Relaxed structures from a DFT study of the aqueous cleavage of the Si-O bond of SiF3-OZr(OH)3 (a cluster model of a silicate of Zr) by water (helped by H3PO4); 3 further explicit waters

They can include metastable forms and fragments. Learned potentials proposed many of the starting structures.

The reactants' complex (3 F, 14 H, 12 O, 1 P, 1 Si and 1 Zr atoms, singlet), relaxed in B3LYP-D4 in a continuum of water:
32
pbc="F F F"
O -1.625 1.376 -1.227
Zr -0.841 -0.476 -1.363
O -1.44 -0.821 0.764
O -2.288 -1.532 -2.09
O 0.235 -0.288 -3.114
Si 1.536 0.231 -3.814
F 2.877 -0.404 -3.227
F 1.57 -0.091 -5.375
F 1.742 1.81 -3.711
O 1.03 0.403 -0.454
O -0.489 3.629 2.991
P -0.498 2.554 1.963
O -1.553 1.374 2.365
O -1.073 3.148 0.607
O 0.784 1.794 1.7
O 0.431 -2.341 -0.921
O 0.482 -2.386 1.759
O 1.702 -0.383 3.044
H -2.525 1.573 -1.529
H -1.546 -0.023 1.34
H -2.876 -2.231 -2.398
H 0.945 0.959 0.392
H 1.828 -0.138 -0.36
H 0.373 -3.149 2.346
H -2.438 1.696 2.605
H 1.371 0.44 2.601
H -1.251 2.463 -0.118
H 0.138 -3.175 -1.32
H 1.01 -1.703 2.261
H 0.58 -2.517 0.047
H -0.857 -1.451 1.266
H 2.667 -0.339 2.97

The products' complex (3 F, 14 H, 12 O, 1 P, 1 Si and 1 Zr atoms, singlet), relaxed in B3LYP-D4 in a continuum of water:
32
pbc="F F F"
O -0.807 -1.987 1.338
Zr 1.268 -1.14 0.86
O 2.852 0.089 0.571
O 1.409 -1.108 3.144
O 0.134 0.737 1.437
Si -3.025 0.374 -0.808
F -3.616 -0.019 -2.352
F -2.443 0.763 0.75
F -4.537 0.745 -0.314
O 0.605 -1.034 -1.061
O 1.183 0.99 -2.489
P 1.423 2.342 -1.734
O 0.251 2.474 -0.665
O 2.709 2.221 -0.845
O 1.521 3.481 -2.673
O 2.103 -2.896 0.998
O -2.461 -1.189 -0.579
O -2.075 1.605 -1.438
H 2.778 1.378 -0.261
H 0.351 1.468 0.811
H 1.462 -1.942 3.64
H -0.845 0.668 1.359
H 0.959 0.165 -1.906
H -0.32 -1.252 -1.26
H -0.871 -2.939 1.511
H -1.509 -1.758 0.665
H 0.837 -0.513 3.657
H 2.378 -3.634 1.556
H -2.673 -1.812 -1.291
H -0.665 2.173 -0.977
H 3.77 -0.158 0.756
H -2.146 1.707 -2.399

An intermediate (3 F, 14 H, 12 O, 1 P, 1 Si and 1 Zr atoms, singlet), relaxed in B3LYP-D4 in a continuum of water:
32
pbc="F F F"
O -2.315 0.968 1.002
Zr -1.274 -0.694 -0.024
O -1.443 -1.955 1.872
O -2.988 -1.5 -0.519
O -0.76 0.354 -1.586
Si 0.234 1.084 -2.673
F 0.083 -0.188 -3.787
F 0.382 2.485 -1.66
F -0.275 2.107 -3.85
O 0.4 0.143 1.165
O 2.319 -1.534 -1.652
P 2.708 -0.085 -1.506
O 2.616 0.504 -0.123
O 4.209 0.018 -2.059
O 1.892 0.809 -2.526
O 0.087 -2.29 -0.675
O -1.025 3.168 0.537
O 0.389 -1.052 3.626
H -1.88 1.876 0.858
H -2.315 -2.216 2.209
H -3.755 -1.955 -0.147
H 0.566 -0.17 2.083
H 1.289 0.289 0.698
H -0.523 2.951 -0.282
H -3.269 1.069 0.853
H 0.129 -0.546 4.413
H 4.617 0.892 -1.942
H 0.211 -3.075 -0.117
H -1.565 3.94 0.313
H 1.001 -2.024 -1.062
H -0.864 -1.746 2.649
H 1.116 -1.627 3.914

An intermediate (3 F, 14 H, 12 O, 1 P, 1 Si and 1 Zr atoms, singlet), relaxed in B3LYP-D4 in a continuum of water:
32
pbc="F F F"
O -1.179 -1.887 1.23
Zr 0.894 -1.176 1.198
O 1.787 -2.614 2.118
O 2.892 -0.285 0.782
O 0.415 0.489 -0.159
Si 0.559 2.255 -0.335
F 2.182 2.153 0.261
F 1.127 2.144 -1.912
F 0.67 3.934 -0.289
O 0.88 -2.291 -0.759
O -0.683 -0.828 -2.223
P -2.18 -0.888 -1.98
O -2.953 -1.419 -3.278
O -2.619 -1.798 -0.864
O -2.726 0.583 -1.796
O 0.442 0.114 2.673
O -1.119 2.317 -0.8
O 0.037 2.374 1.512
H -1.765 -1.864 0.381
H -2.773 -0.912 -4.088
H 2.826 0.684 0.576
H 0.021 0.112 -0.992
H 0.738 -3.251 -0.759
H 0.268 -1.883 -1.449
H -1.732 -1.593 1.971
H -2.063 1.26 -1.398
H 3.629 -0.418 1.4
H 0.711 0.071 3.602
H -1.401 3.199 -1.076
H 0.182 1.536 2.07
H 2.476 -3.229 2.399
H 0.457 3.111 1.984

An intermediate (3 F, 14 H, 12 O, 1 P, 1 Si and 1 Zr atoms, singlet), relaxed in B3LYP-D4 in a continuum of water:
32
pbc="F F F"
O -2.741 -1.043 1.111
Zr -0.487 -1.075 0.804
O -1.16 0.553 -0.54
O -0.63 0.319 2.544
O 1.353 -0.422 0.735
Si 2.58 0.644 0.962
F 3.451 0.022 -0.398
F 3.811 0.16 1.924
F 1.803 1.325 2.378
O -0.397 -2.76 1.785
O 0.535 -1.184 -3.146
P 1.146 0.195 -3.204
O 0.455 1.243 -2.369
O 1.258 0.668 -4.734
O 2.705 0.162 -2.901
O -0.51 -2.189 -1.075
O -3.132 1.354 2.293
O 2.63 2.145 0.25
H -3.091 -0.2 1.503
H -0.518 0.844 -1.29
H -1.438 0.885 2.597
H -3.277 2.126 1.723
H -0.817 -3.601 2.002
H -0.092 -1.774 -1.924
H -3.113 -1.771 1.635
H 0.18 0.875 2.626
H 0.408 0.663 -5.205
H -0.279 -3.131 -1.056
H 2.948 0.109 -1.94
H 2.21 2.841 0.775
H -2.056 0.548 -0.911
H -3.735 1.469 3.045

An intermediate (3 F, 14 H, 12 O, 1 P, 1 Si and 1 Zr atoms, singlet), relaxed in B3LYP-D4 in a continuum of water:
32
pbc="F F F"
O 0.186 -1.336 0.401
Zr -0.067 0.16 2.073
O -0.314 1.629 3.361
O 2.092 -0.197 2.314
O -1.905 0.64 0.905
Si -2.981 -0.185 -0.159
F -2.618 -1.611 0.671
F -4.538 -0.288 0.309
F -3.273 1.276 -0.932
O -0.635 -1.315 3.202
O 1.578 0.871 -3.886
P 0.659 0.489 -2.634
O 1.286 -0.64 -1.844
O -0.673 -0.01 -3.346
O 0.418 1.763 -1.874
O 0.791 1.643 0.641
O -2.508 -0.861 -1.612
O 3.295 -0.198 0.011
H 0.567 -1.096 -0.502
H 1.661 2.031 0.819
H 2.616 -0.241 1.441
H 0.641 1.685 -0.37
H -0.704 -2.268 3.34
H 1.86 0.115 -4.428
H -0.535 -1.973 0.271
H -1.392 -0.29 -2.709
H 2.366 -0.949 2.865
H -1.945 1.603 0.767
H -2.283 -1.803 -1.558
H 3.963 -0.888 -0.121
H -0.229 2.59 3.28
H 2.62 -0.343 -0.698

An intermediate (3 F, 14 H, 12 O, 1 P, 1 Si and 1 Zr atoms, singlet), relaxed in B3LYP-D4 in a continuum of water:
32
pbc="F F F"
O -0.496 -1.396 -2.154
Zr 0.998 -1.333 -0.45
O 0.763 -3.308 -0.384
O 2.681 -1.72 -2.007
O -0.222 -0.612 0.874
Si -0.614 0.016 2.382
F -0.92 -1.461 3.11
F -2.259 0.268 1.976
F -0.836 0.828 3.841
O 2.487 -1.084 0.955
O -3.149 1.417 -0.227
P -2.117 1.745 -1.394
O -0.79 2.159 -0.782
O -2.059 0.658 -2.422
O -2.814 2.989 -2.115
O 1.279 0.691 -1.381
O 1.208 -0.076 2.883
O -0.2 1.737 1.69
H -1.04 -2.195 -2.229
H 0.502 1.313 -1.215
H 3.341 -1.032 -2.195
H -2.906 3.779 -1.556
H 3.401 -1.4 0.941
H -2.779 0.957 0.57
H -1.113 -0.602 -2.272
H 1.834 -0.521 2.19
H 3.171 -2.557 -1.95
H 1.51 0.766 -2.321
H 1.389 -0.449 3.76
H -0.452 1.924 0.723
H 0.702 -3.984 -1.072
H -0.502 2.483 2.233

An intermediate (3 F, 14 H, 12 O, 1 P, 1 Si and 1 Zr atoms, singlet), relaxed in B3LYP-D4 in a continuum of water:
32
pbc="F F F"
O -2.979 -2.029 0.616
Zr -0.893 -1.131 1.127
O -1.549 0.096 -0.663
O -1.884 0.217 2.268
O 0.884 -0.277 1.316
Si 2.078 0.804 1.4
F 3.126 -0.115 2.322
F 3.185 0.852 0.183
F 2.05 1.966 2.54
O -0.723 -2.717 2.287
O 0.987 -1.329 -2.694
P 1.3 0.129 -2.83
O 0.463 1.078 -1.998
O 1.18 0.468 -4.385
O 2.846 0.436 -2.552
O -0.213 -2.359 -0.642
O -1.146 2.671 1.434
O 1.139 2.058 0.35
H -3.071 -2.995 0.646
H -2.125 0.843 -0.435
H -2.792 0.125 2.589
H 0.259 2.345 0.771
H -1.185 -3.551 2.443
H 0.251 -1.941 -1.44
H -3.414 -1.742 -0.204
H -1.068 3.276 2.187
H 1.333 1.401 -4.61
H 0.271 -3.172 -0.428
H 3.055 0.58 -1.606
H 0.914 1.729 -0.572
H -0.805 0.472 -1.229
H -1.475 1.809 1.81
